{"compound": "orthorhombic TiMoGe₄", "space_group": "Pmn2₁", "method": "PET-OMAD-S (machine-learned potential)", "energy of mixing from TiGe2 and MoGe2 in the Pnma structure [meV/atom]": 22.29}